Computed values

compound  system  functional  remark  result
hydroxylated α-cristobalite SiO2(101) (4.9 OH/nm², single silanols)  etch step (*O)2SiCl2 + HCl(g) + H2O(g) → (*O)SiCl3 + *OH + H2O(g) (HCl breaking the Si-O back bond, with H2O as the proton's relay; once the site has reacted with 1 HCl), 1.63 nm² cell  HSE06-D3(BJ)//r2SCAN+rVV10  -  computed thin-slab energy gap before the reaction step, taking surface states into account 7.57 eV; highest occupied orbital energy of the initial slab on the absolute vacuum scale -8.99 eV; energy of the lowest unoccupied state of the initial slab, referenced to vacuum -1.42 eV; computed E_LUMO − E_HOMO of the reacted thin slab (surface states counted, any gas product removed) 7.41 eV; E_HOMO − E_vac of the slab (after the step, any gaseous product desorbed) -8.82 eV; lowest unoccupied energy level of the slab relative to vacuum after the reaction step and removal of any gaseous product -1.41 eV
amorphous Si3N4 with 4.3 NH2 and 4.3 NH per nm²  etch step (*N)SiF3 + HF(g) + NH3(g) → *NH + NH3(g) + SiF4(g) (HF breaking the last Si-N back bond, with NH3 as the proton's relay; once the site has reacted with 2 HF), at the Si that starts bonded to F at 1.57, F at 1.58, F at 1.59 and N at 1.68 Å, whose 1.68 Å bond breaks, 1.16 nm² cell  r2SCAN+rVV10  one patch of a glass that a learned potential made; one site of one small amorphous model; the reference surface relaxed to a lower form; the surface is metastable, as it has a lower form  computed thin-slab energy gap before the reaction step, taking surface states into account 4.15 eV
Ge(111) surface with each topmost Ge atom bonded to one Cl atom  etch step (*Ge)3GeCl + F(g) → (*Ge)2GeClF + *Ge• (F• breaking the Ge-Ge back bond), 1.25 nm² cell  HSE06-D3(BJ)//r2SCAN+rVV10  its k-points omit Γ, so the gap may be too wide  computed thin-slab energy gap before the reaction step, taking surface states into account 1.72 eV; highest occupied orbital energy of the initial slab on the absolute vacuum scale -6.53 eV; energy of the lowest unoccupied state of the initial slab, referenced to vacuum -4.81 eV
OH/Si(111) at 1 ML coverage (one OH on every topmost Si)  etch step (*Si)3Si(OH) + HBr(g) → (*Si)2SiBr(OH) + *SiH (HBr breaking the Si-Si back bond), 1.15 nm² cell  HSE06-D3(BJ)//r2SCAN+rVV10  its k-points omit Γ, so the gap may be too wide  computed thin-slab energy gap before the reaction step, taking surface states into account 1.74 eV; highest occupied orbital energy of the initial slab on the absolute vacuum scale -4.91 eV; energy of the lowest unoccupied state of the initial slab, referenced to vacuum -3.17 eV; computed E_LUMO − E_HOMO of the reacted thin slab (surface states counted, any gas product removed) 1.81 eV; E_HOMO − E_vac of the slab (after the step, any gaseous product desorbed) -5.30 eV; lowest unoccupied energy level of the slab relative to vacuum after the reaction step and removal of any gaseous product -3.48 eV
AlN(10-10) with NH2 and H coadsorbed on all surface Al and N sites, respectively (one per site)  reaction N-H* + N-Ti(NH2)3* → (N)2Ti(NH2)2* + NH3 (condensation; following N-H* + TiCl4 → N-TiCl3* + HCl and then N-TiCl3* + NH3 → N-TiCl2(NH2)* + HCl and then N-TiCl2(NH2)* + NH3 → N-TiCl(NH2)2* + HCl and then N-TiCl(NH2)2* + NH3 → N-Ti(NH2)3* + HCl; the grafted Ti is bonded to one NH and one NH2 of the surface), 0.93 nm² cell  HSE06-D3(BJ)//r2SCAN+rVV10  -  computed E_LUMO − E_HOMO of the thin slab before the step (surface states counted) 4.66 eV; top of the slab's occupied states referenced to vacuum before the step -5.95 eV; E_LUMO of the slab vs. vacuum (before the step) -1.29 eV; computed transition-state bandgap of the thin slab with surface states included 4.64 eV; computed electronic gap of the thin slab model with its surface states following the reaction and release of any volatile product 3.86 eV; energy of the slab's highest occupied state with respect to vacuum after reaction and desorption of any gaseous byproduct -5.07 eV
H-saturated 4H-SiC(0001) surface, one H per top Si  reaction Si-H* + SiH3(NiPr2) → Si-SiH3* + HNiPr2 (ligand exchange on a hydrogen-ended surface), 0.98 nm² cell  HSE06-D3(BJ)//r2SCAN+rVV10  on the hexagonally stacked one of this polytype's two terraces  computed E_LUMO − E_HOMO of the thin slab before the step (surface states counted) 3.44 eV; top of the slab's occupied states referenced to vacuum before the step -6.52 eV; E_LUMO of the slab vs. vacuum (before the step) -3.08 eV; computed electronic gap of the thin slab model with its surface states following the reaction and release of any volatile product 3.44 eV; energy of the slab's highest occupied state with respect to vacuum after reaction and desorption of any gaseous byproduct -6.50 eV; slab LUMO energy relative to vacuum after the reaction step (any gaseous product removed) -3.06 eV
H-terminated Si0.5Ge0.5(100)-(2×1) with one H per dimer atom  etch step (*Ge)(*GeH)(*Si)SiH + Cl2(g) → (*Ge)(*GeH)SiHCl + *SiCl (Cl2 breaking the Si-Si back bond), at the Si that starts bonded to H at 1.49, Si at 2.36, Ge at 2.40 and Ge at 2.45 Å, whose 2.36 Å bond breaks, 1.22 nm² cell  r2SCAN+rVV10  its k-points omit Γ, so the gap may be too wide; one random arrangement of the alloy  computed thin-slab energy gap before the reaction step, taking surface states into account 1.68 eV; computed E_LUMO − E_HOMO of the reacted thin slab (surface states counted, any gas product removed) 1.72 eV